DFT results

With PBEsol on HSE06 geometries, we obtain for a Si dangling bond (backed by three N) (charge -1; 2.5 Å into the amorphous Si3N4 from the interface; nearest its centre are Si at 0.0 Å, N at 1.8 Å and N at 1.9 Å) in a stack of SiO2 on Si3N4 (model 2) (remark: atoms' shifts narrowly missed their lab check; one small model of the interface) an initial-state Si 2p binding-energy shift caused by the defect (one atom 2.9 Å from the defect's centre) of -0.74 eV, an initial-state Si 2p binding-energy shift caused by the defect (one atom 3.0 Å from the defect's centre, the lower in value of 2 sorts there) of -1.04 eV, an initial-state Si 2p binding-energy shift caused by the defect (one atom 3.0 Å from the defect's centre, the higher in value of 2 sorts there) of -0.77 eV, an initial-state N 1s binding-energy shift caused by the defect (one atom 3.1 Å from the defect's centre) of -0.60 eV, an initial-state Si 2p binding-energy shift caused by the defect (one atom 3.3 Å from the defect's centre) of -0.96 eV and an initial-state Si 2p binding-energy shift caused by the defect (one atom 3.5 Å from the defect's centre) of -0.80 eV.
With PBEsol on HSE06 geometries, we obtain for F on O's site next to F on O's site in α-quartz SiO2 (P3221) (charge +1, spin 1/2, about C1 symmetry, nucleus: O with 2 Si at 1.59 to 1.63 Å, 1.59 Å from the atom with the most spin, the higher in isotropic coupling's size of 2 such) (remark: this charge is never the stable one) an isotropic ¹⁷O hyperfine coupling a of -45.0 MHz, an axial ¹⁷O hyperfine coupling b (A∥ = a + 2b) of -13.9 MHz, a quadrupole coupling eQVzz/h of ¹⁷O of -4.72 MHz and a net spin on the atom (in its Voronoi cell) of 0.088 electrons.
With rev-vdW-DF2, we obtain for CH2CH adsorbed on the Ru(10-11) surface a shortest bond from adsorbate C to surface Ru of 2.04 Å, a shortest bond from adsorbate H to surface Ru of 1.93 Å, a longest C-H bond length within the adsorbate of 1.17 Å and a C-C bond length within the adsorbate of 1.43 Å.
With rev-vdW-DF2//r2SCAN+rVV10, we obtain for the reaction Br* + H* → HBr(g) (recombinative desorption) at two neighbouring rebonded atoms at a step's foot (Si-Br and Si-H) on stepped silicon (001)-(2×1) surface, rebonded SB edge structure, all other surface sites capped by H (4.73 nm² supercell) (remark: r2SCAN+rVV10 missed its lab check on barriers; no saddle was found) an activation barrier of 3.18 eV.
Calculations on the aqueous cleavage of the Si-O bond of Si(OSi(OH)3)F2-OSi(OH)3 (a cluster model of SiO2) by H3PO4 (3 further explicit waters, etchant at 1 mol/L, associative path) with LC-ωPBE-D3(BJ)/SMD//B3LYP-D4 (remark: this method missed its lab check; the change with temperature is unreliable) yield a log10 of the Eyring rate per bond in s⁻¹ (80 °C, 1 mol/L of etchant) of 4.6 and a log10 of the Eyring rate per bond in s⁻¹ (160 °C, 1 mol/L of etchant) of 3.9.
With r2SCAN+rVV10, we obtain for aluminum-doped tetragonal ZrO2 (space group P42/nmc) with Al on 6.25% of its cation sites and compensating vacancies on 1.56% of its O sites (lattice-matched to the polar phase's (111) plane under +1% biaxial strain, own minimum-energy orientation, cation disorder from a single Zr30Al2O63 SQS) a density of 5.856 g/cm³ and an effective polar phonon frequency of 192 cm-1.
Calculations on the gas-phase dissociative electron attachment e⁻ + SiOF2 → SiF2⁻ + O with r2SCAN-D4//ωB97X-D3(BJ) (remark: not checked against measurements) yield a thermochemical threshold energy at 0 K of 4.92 eV.
Calculations on a surface Pt atom (bonded to 9 Pt, and to Hf of the adsorbate; level with the adsorbate-free surface's top heavy atom; one of 3 alike) beside the adsorbed product of the step HfCl4 → HfCl3* + Cl* on clean Pt(111) (adsorbate coverage of 0.94 per nm²) with r2SCAN+rVV10 (remark: the program warned about the relaxation's electronic state; the product may have lower forms) yield a shortest bond length Pt-Pt of 2.72 Å, a longest bond length Pt-Pt of 2.84 Å and a bond length Pt-Hf (to the adsorbate) of 2.76 Å.
Calculations on S on O's site in monoclinic HfO2 (P21/c) (on the O site with 3 Hf neighbours at a mean 2.08 Å, net spin 1 μB at charge +1 and 0 μB at charge 0) with hybrid DFT (HSE06) (remark: it has rearranged away from the named sites; one charge is never the lowest (negative U); such energies were too low in their lab check) yield a vertical emission energy if radiative (electron capture at charge +1) of 2.73 eV and a vertical photoionization energy (electron release from charge 0) of 5.22 eV.
Calculations on one Fe atom on free-standing monolayer 1H-MoSe2 with two Se vacancies, one in each face and as close as they can be (where it lands) with r2SCAN+rVV10 yield a Bader charge of Fe of 0.34 e, a Hirshfeld moment of Fe of 3.02 μB, a net spin moment of 2 μB and a shortest Fe-Mo distance of 2.46 Å.
Calculations on the reaction OH* + PhCOOH → C7H5O2* + H2O (PhCOOH = benzoic acid) on amorphous Al2O3 with 7.2×10¹⁴ OH/cm² (1.11 nm² slab cell, gas phase at 10 Pa) with transition-state theory on optB88-vdW//r2SCAN+rVV10 (remark: r2SCAN+rVV10 missed its lab check on sticking probabilities; a lower path may exist; an unconfirmed saddle; includes a surface proton's move; one patch of a glass that a learned potential made; other bonds change too; the slab has a lower form; with estimated vibrations) yield a log10 of the net rate per site in s⁻¹, ignoring competing reactions (150 °C) of 4.4, a log10 of the net rate per site in s⁻¹, ignoring competing reactions (250 °C) of 4.3, a log10 of the net rate per site in s⁻¹, ignoring competing reactions (350 °C) of 4.3 and a log10 of the net rate per site in s⁻¹, ignoring competing reactions (450 °C) of 4.2.
With transition-state theory on r2SCAN+rVV10, we obtain for the reaction benzotriazole → C6H4N3* + H* (by N-H scission, opening one of the surface's Si-N bonds) on amorphous Si3N4 with 4.3 NH2 and 4.3 NH per nm² (1.16 nm² cell, gas at 10 Pa) (remark: this method missed its lab check on sticking probabilities; its edge-sharing tetrahedra may be unusually reactive; one patch of a glass that a learned potential made; the slab has a lower form; with estimated vibrations) a log10 of the prefactor of the reaction from the adsorbed state in s⁻¹ (250 °C) of 12.9 and a log10 of the rate constant of the reaction from the adsorbed state in s⁻¹ (250 °C) of 9.1.
With r2SCAN with a full core hole, we obtain for an O atom (neighbours Ga at 1.85 Å (which has 4 O), Ga at 1.90 Å (4 O), In at 2.16 Å (6 O)) in amorphous InGaZnO4 with a low mass density of 5.53 g cm⁻³ (quenched structure 2, no defects, broadening of 1 eV, energy axis shifted so the ZnO peak matches experiment) (remark: not checked against measurements; a learned potential made the glass) a peak cross-section of the O K-edge absorption (1st of 3 peaks) of 1.40 Mb, a peak cross-section of the O K-edge absorption (2nd of 3 peaks) of 0.99 Mb and a peak cross-section of the O K-edge absorption (3rd of 3 peaks) of 0.41 Mb.
With ωB97M-V/C-PCM//B3LYP-D4, we obtain for the H3PO4-promoted aqueous-phase hydrolysis of the Si-O linkage in the Si(OH)2F-OSi(OH)3 cluster representing SiO2 (1 M etchant, 3 more waters treated explicitly, associative channel) (remark: this method missed its lab check; the change with temperature is unreliable) a log10 of the Eyring rate per bond in s⁻¹ (80 °C, 1 mol/L of etchant) of 2.9 and a log10 of the Eyring rate per bond in s⁻¹ (160 °C, 1 mol/L of etchant) of 2.4.
Calculations on CH3CHCH2* + O* → CH2CHCH2* + OH* on Cu(111) with harmonic transition-state theory on r2SCAN+rVV10//rev-vdW-DF2 (remark: the same calculation in rev-vdW-DF2 missed its lab check on barriers) yield a log10 of the backward rate constant in s⁻¹ (300 °C, per site at unit coverages) of 6.1.
With DFT (r2SCAN), we obtain for the H_i defect in cuprite (cuprous oxide) (charge state +1) a Bader charge of O (one atom 1.4 Å from the defect's centre) of -1.10 e, a Bader charge of Cu (one atom 1.4 Å from the defect's centre) of 0.45 e, a Bader charge of O (one atom 1.7 Å from the defect's centre) of -1.23 e, a Bader charge of Cu (one atom 2.6 Å from the defect's centre) of 0.57 e, a Bader charge of Cu (mean over 2 atoms 2.7 Å from the defect's centre) of 0.53 e and a Bader charge of Cu (mean over 2 atoms 3.0 Å from the defect's centre) of 0.52 e.